{"compound": "SiH4 on an AlN(0001) slab with 75% as many F as top Al atoms", "system": "undissociated, 1.00 molecules/nm²", "method": "r2SCAN+rVV10", "remark": "the slab has an unscreened polarization field; a bond of the surface opens", "deformation energy of the surface [eV]": 0.51, "distortion energy of the adsorbate, E_dist,ads [eV]": 0.12, "interaction energy of the deformed adsorbate and surface [eV]": -1.47, "non-local van der Waals contribution to the adsorption energy [eV]": -0.15, "ΔZPE_ads [eV]": 0.07, "highest harmonic vibrational frequency of the adsorbate [cm⁻¹]": 2328}
{"compound": "reaction 2 NH* → NH2* + N* on N/Ti-terminated TiN(100)", "method": "harmonic transition-state theory on r2SCAN+rVV10//rev-vdW-DF2", "remark": "the same calculation in rev-vdW-DF2 missed its lab check on barriers", "200 °C forward rate constant per site at unit coverages, log10(k/s⁻¹)": -0.5, "300 °C forward rate constant per site at unit coverages, log10(k/s⁻¹)": 1.6, "400 °C forward rate constant per site at unit coverages, log10(k/s⁻¹)": 3.2, "log10(k_rev/s⁻¹) at 300 °C, per site at unit coverages": 6.3}
{"compound": "V,N-codoped polar orthorhombic ZrO2 (Pca2₁) with V on 12.5% of cation sites and N on 6.25% of anion sites", "system": "fully relaxed (zero stress), one Zr28V4O60N4 SQS realization, single ferroelectric domain, Voigt axes 1 ∥ long lattice vector and 3 ∥ P counted from fluorite", "method": "LDA", "remark": "not checked against measurements; a more distorted form of the stress-free polar phase is lower", "piezoelectric charge constant d33 [pm/V]": -1.3, "piezoelectric charge constant d31 [pm/V]": -18.9, "piezoelectric charge constant d32 [pm/V]": -7.9, "piezoelectric charge constant d15 [pm/V]": -19.6, "piezoelectric charge constant d24 [pm/V]": 8.2, "substrate-clamped piezoelectric response d33,f along c [pm/V]": -7.73}
{"compound": "an extra Al atom in amorphous MgAl2O4", "system": "charge 0, mean over cells", "method": "PBEsol on r2SCAN geometries", "remark": "not checked against measurements; a learned potential made the glass; charge or spin leaves the guest in some cells", "activation barrier for moving 10 Å from the ground-state site [eV]": 1.84}
{"compound": "Cl on an Al site at the Σ3 (112)[1-10] symmetric tilt grain boundary of L1_2-ordered Al3Sc", "system": "one segregated atom for every 1.64 nm² of boundary", "method": "r²SCAN", "remark": "not checked against measurements; the host has moments that may be an artifact; the cut leaves faces that lie above the crystal's plain ones", "ΔW_sep per solute atom (Rice-Wang), solute at the most stable site of either fracture surface, negative for embrittlement [eV]": -3.14, "segregation-induced change in ideal work of fracture per unit area, solute at its most stable site on either fracture surface [J m⁻²]": -0.31, "free surface segregation energy E_seg (bulk Al3Sc substitutional reference, solute in its lowest-energy site on either fracture surface, exothermic negative) [eV]": -4.66}
{"compound": "amorphous Al2O3 surface with an OH density of 7.2 nm⁻²", "system": "reaction O-H* + MoCl5 → O-MoCl4* + HCl at a full inhibitor layer of butylsilane (bound by SiH3(nBu) + H* → SiC4H11* + H2; 2.7 per nm²), at a gas pressure of 10 Pa, in a 1.11 nm² simulation cell", "method": "transition-state theory on optB88-vdW//r2SCAN+rVV10", "remark": "not checked against measurements; an unconfirmed saddle; one patch of a glass that a learned potential made; the slab has a lower form; with estimated vibrations", "log10 k_fwd (k_fwd in s⁻¹, adsorbed reactant) at 400 °C": 3.3}
{"compound": "a-In–Ga–Zn–O with cation ratio In:Ga:Zn = 5:1:3", "system": "In atom (bonded to 6 O; 3.17 Å from the defect) at interstitial H (charge -1; as a hydroxyl; nearest metals Zn at 2.6 Å, In at 2.6 Å, Zn at 3.0 Å, In at 3.0 Å and In at 3.2 Å)", "method": "HSE06 on r2SCAN geometries", "remark": "such values missed their lab check, which had only other elements; a learned potential made the glass; it may ionize in a larger cell; metals trap two of the electrons, and in HSE06 such forms are almost never as stable as charge +1; includes a lasting rearrangement of the glass", "¹¹⁵In quadrupolar coupling constant C_Q [MHz]": 192}
{"compound": "orthorhombic titanium disilicide", "space_group": "Fddd", "system": "C54, lattice parameters b < a < c, pure shear stress on (001) in the [110] direction", "method": "r²SCAN", "ΔV/V0 at shear strain γ = 1.4% [%]": 0.0, "ΔV/V0 at shear strain γ = 3.5% [%]": 0.0, "ΔV/V0 at shear strain γ = 7% [%]": 0.0, "ΔV/V0 at shear strain γ = 10.5% [%]": 0.0, "ΔV/V0 at shear strain γ = 14% [%]": 0.1, "ΔV/V0 at shear strain γ = 17.5% [%]": 0.2}
{"compound": "bare Mo(110)", "system": "surface Mo atom (bonded to 10 Mo, and to Cl of the adsorbate; level with the adsorbate-free surface's top heavy atom; one of 7 alike) beside reacted Si(nPr)Cl3 (split into C3H7Si (on Mo) and 3 × Cl (on Mo)), coverage 0.89 per nm²", "method": "r2SCAN ΔSCF on r2SCAN+rVV10 geometries", "remark": "its lab check passed, but had no case like this; other products may be lower", "binding energy Eb of the molybdenum 3d5/2 level with respect to the Fermi energy after calibration to one experimental line [eV]": 227.73, "ΔEB(Mo 3d5/2) relative to the substrate line [eV]": -0.17, "initial-state contribution to the Mo 3d5/2 core-level shift relative to the substrate peak [eV]": -0.01, "final-state term of ΔEB(Mo 3d5/2) relative to the substrate peak [eV]": -0.16}
{"compound": "an O vacancy near the interface of Al2O3 on GaN(0001)", "system": "0.8 Å into the amorphous Al2O3 from interface 1, the Ga face, (0001), of GaN against Al2O3, total charge +1, reaction: H in the O vacancy → the vacancy + H on a nearby anion", "method": "HSE", "remark": "one path at one site in one model; not checked against measurements", "activation energy of the forward reaction [eV]": 2.41}
{"compound": "orthorhombic Rh2Si", "space_group": "Pnma", "system": "(100) face, outer planes as cut: Rh/Si/Si/Rh at depths of 0.0/0.3/0.7/1.0 Å, axes: 5.5 × 3.9 × 7.4 Å", "method": "r2SCAN+rVV10//rev-vdW-DF2", "remark": "not checked against measurements", "E_vac − EF [eV]": 4.75}
{"compound": "YAG (YAG)", "system": "C substituting for Y (C_{Y})", "method": "DD-RSH-CAM", "remark": "the carriers may be the host's own; a charge may not be stable; this method missed its lab check", "lowest thermodynamically stable charge state [e]": -3}
{"compound": "gaseous [Hf(nPr)4]2", "method": "PBE0-D3(BJ)", "permanent electric dipole moment [D]": 3.53, "highest occupied molecular orbital (HOMO) energy [eV]": -6.43, "computed HOMO–LUMO gap [eV]": 5.20, "E_ZPVE [kJ mol⁻¹]": 1940.2, "standard-state entropy at 298 K [J/(mol K)]": 1044, "harmonic wavenumber of the strongest infrared band [cm⁻¹]": 3034}
{"compound": "initially bare amorphous-phase InGaZnO4 after a surface uptake of 5.2 × 10¹⁴ H atoms/cm²", "system": "reaction H(g) → H(surface), periodic surface cell, 1.16 nm² in area", "method": "HSE06//r2SCAN+rVV10", "remark": "not checked against measurements; a rebuilt layer, which a real surface needn't reach; one patch of a glass that a learned potential made", "mean differential reaction energy over the range from zero to this coverage [eV]": -2.85}
{"compound": "bare Rh(111)", "system": "C atom (in C6H18N3Si; bonded to 3 H and N; C-N 1.47 Å; one of 5 alike) of reacted SiH(NMe2)3 (split into C6H18N3Si (on Rh) and H (on Rh)), coverage 1.01 per nm²", "method": "RPBE ΔSCF on r2SCAN+rVV10 geometries", "remark": "its lab check passed, but had no case like this; other products may be lower", "binding energy Eb of the carbon 1s level with respect to the Fermi energy after calibration to one experimental line [eV]": 285.47}
{"compound": "the gas-phase reaction Zr(NMe2)2(OiPr)2 → Zr(NMe2)2(OiPr) + OiPr", "method": "a collision-limit estimate on r2SCAN-D4//PBE0-D3(BJ)", "remark": "not checked against measurements", "log10 of the upper limit to the high-pressure-limit rate constant (s⁻¹) at 200 °C": -31.2, "log10 of the upper limit to the high-pressure-limit rate constant (s⁻¹) at 300 °C": -22.3, "log10 of the upper limit to the high-pressure-limit rate constant (s⁻¹) at 400 °C": -16.0}
{"compound": "terbium-doped ZrO2 in the polar Pca2_1 phase, Tb on 6.25% of cation sites with compensating V_O on 1.56% of O sites", "system": "cell and ions relaxed to zero stress, single Zr30Tb2O63 SQS cell", "method": "GGA-PBEsol", "average clamped static dielectric constant": 27.4, "static dielectric constant for E ∥ a (long axis), clamped cell": 22.4, "static relative permittivity εr along the b axis at constant strain": 28.6, "static dielectric tensor component ε33 at fixed strain, with 3 along the polar axis c": 31.1}
{"compound": "a-In–Ga–Zn–O with cation ratio In:Ga:Zn = 2:1:3", "system": "O atom (bonded to 2 In and 2 Zn at 1.95 to 2.35 Å), pristine, quenched model 2", "method": "r²SCAN", "remark": "such values missed their lab check; a learned potential made the glass", "¹⁷O C_Q [MHz]": 2.59, "quadrupolar asymmetry parameter ηQ": 0.09}
{"compound": "amorphous SiO2 with 4.1 OH per nm²", "system": "reaction O-H* + Si(nPr)(OMe)3 → O-Si(nPr)(OMe)2* + MeOH (first ligand exchange), 1.45 nm² cell", "method": "r2SCAN+rVV10", "remark": "not checked against measurements; one patch of a glass that a learned potential made", "reactant adsorption energy (negative if bound) [eV]": -1.42, "reaction energy from separated reactants to separated products [eV]": -0.93, "reaction energy to the adsorbed product state, referenced to the separated reactants, before desorption [eV]": -1.42, "desorption energy E_des (gaseous product) [eV]": 0.49}
{"compound": "α-quartz germanium dioxide", "space_group": "P3121", "system": "interstitial H (H_{i})", "method": "DD-RSH-CAM", "remark": "not checked against measurements", "maximum stable charge state [e]": 1, "lowest thermodynamically stable charge state [e]": -1}
{"compound": "2H-molybdenum disulfide", "system": "N–H complex (N_{S}–H_{i}), 2H polytype, at the measured lattice, charge 0, C3v symmetry, local vibrational mode: the highest of 5, mainly a stretch of N-H", "method": "r²SCAN", "proportion of the vibrational mode's kinetic energy localised on the hydrogen of the defect": 0.93, "proportion of the vibrational mode's kinetic energy localised on the nitrogen of the defect": 0.07, "angle of the mode eigenvector to the crystallographic c axis at the defect's hydrogen atom [degrees]": 0}
{"compound": "the reaction SiI2CH3* → CH3* + SiI2* on Si-terminated tetragonal WSi2(112)", "method": "harmonic transition-state theory on optB88-vdW//rev-vdW-DF2", "remark": "the same calculation in rev-vdW-DF2 missed its lab check on barriers; only an estimate, as no saddle converged", "log10(kf/s⁻¹) at 200 °C": 0.9, "log10(kf/s⁻¹) at 300 °C": 3.0, "log10(kf/s⁻¹) at 400 °C": 4.4}
{"compound": "Si", "space_group": "Fd-3m", "system": "B on Si's site at the intrinsic stacking fault on (111), charge -1", "method": "HSE06 on r2SCAN geometries (VASP)", "remark": "not checked against measurements; may be wrong, to judge by measurements", "segregation energy at the site closest to the fault plane (negative = bound) [eV]": 0.049, "E_seg at the most stable site near the fault, negative for binding [eV]": 0.001}
{"compound": "gaseous Y(iPrCp)3", "method": "PBE0-D3(BJ)", "permanent electric dipole moment [D]": 0.30, "highest occupied molecular orbital (HOMO) energy [eV]": -5.43, "computed HOMO–LUMO gap [eV]": 4.37, "E_ZPVE [kJ mol⁻¹]": 1325.6, "standard-state entropy at 298 K [J/(mol K)]": 722, "harmonic wavenumber of the strongest infrared band [cm⁻¹]": 787}
{"compound": "tetragonal tantalum arsenide", "space_group": "I41md", "system": "free-standing 1.21 nm thick (100) film, conduction along [001] at 300 K, 7 atomic planes thick", "method": "r²SCAN", "remark": "not checked against measurements; magnetic here, unlike the bulk, perhaps spuriously; functionals differ widely on its moments", "ballistic conductance per width G/W at -0.2 eV relative to the Fermi level [G₀/nm]": 2.19, "ballistic conductance per width G/W at -0.1 eV relative to the Fermi level [G₀/nm]": 2.37, "ballistic conductance per width G/W at +0.1 eV relative to the Fermi level [G₀/nm]": 0.965, "ballistic conductance per width G/W at +0.2 eV relative to the Fermi level [G₀/nm]": 1.35}
{"compound": "gas-phase reaction Ga(tfac) → Ga + tfac", "system": "tfac: trifluoroacetylacetonato", "method": "ωB97M(2)//PBE0-D3(BJ)", "remark": "not checked against measurements", "bond strength as the dissociation enthalpy at T = 298 K [kJ mol⁻¹]": 431.0}
{"compound": "cubic copper", "space_group": "Fm-3m", "system": "kink in the A step (close-packed, with a square microfacet) on the (111) surface, stepped and kinked (9 7 13) surface, not reconstructed, inter-kink distance = 6.3 Å, terrace width = 8.5 Å, at the Cu site coordinated by 11 atoms within 3.03 Å", "method": "GGA-PBEsol", "atomic shift from the bulk-truncated position perpendicular to the vicinal plane (positive toward the vacuum) [Å]": 0.03, "mean bond-length relaxation (d − d_bulk)/d_bulk [%]": -0.2, "centroid of the occupied d-projected DOS with respect to EF [eV]": -2.82}
{"compound": "orthorhombic hafnium oxide", "space_group": "Pca21", "system": "Al–vacancy complex (Al_{Hf}–Vac_{O}), lowest-energy configuration for each charge state", "method": "DD-r2SCAN", "remark": "the supercell may bias an open shell's anisotropy; not checked against measurements", "rate of change of formation energy with (001) in-plane biaxial tensile strain at charge 0 [meV/%]": 87, "strain coefficient of the formation energy for uniaxial stress along [100], tension positive, charge state q = 0 [meV/%]": 8}
{"compound": "gas-phase dissociative electron attachment e⁻ + Te(vinyl) → Te + C2H3⁻", "method": "r2SCAN-D4//ωB97X-D3(BJ)", "remark": "not checked against measurements", "thermodynamic threshold energy at 0 K [eV]": 2.11}
{"compound": "gaseous ZrF(NH2)", "system": "name: amidofluorozirconium", "method": "ωB97M-V//ωB97X-D3(BJ)", "Zr-centred 5s character of the orbital holding the additional electron in the structurally relaxed anion [%]": 69, "Zr-centred 4d character of the orbital holding the additional electron in the structurally relaxed anion [%]": 18, "share of the attached electron's orbital in the relaxed anion not accounted for by the isolated atoms' occupied shells [%]": 10, "root-mean-square (RMS) radius of the orbital occupied by the extra electron in the geometry-optimized anion [Å]": 2.6}
{"compound": "unpassivated CuO(111) surface", "system": "reaction Cu* + NbF5(g) → [1 Nb in Cu's place, with 3 F adsorbed]* + CuF2(g) at a top Cu atom (originally bonded to 3 O), periodic surface cell, 1.39 nm² in area", "method": "r2SCAN+rVV10", "remark": "not checked against measurements; r2SCAN+rVV10 distorts this crystal's cell", "conversion reaction energy [eV]": 0.93}
{"compound": "Au adatom on a free-standing 1H-MoS2 monolayer with a V_S2 column vacancy (top and bottom S of the same column missing)", "method": "HSE06+rVV10 on r2SCAN+rVV10 geometries", "remark": "not checked against measurements", "barrier to cross the sheet from its landing position [eV]": 3.09}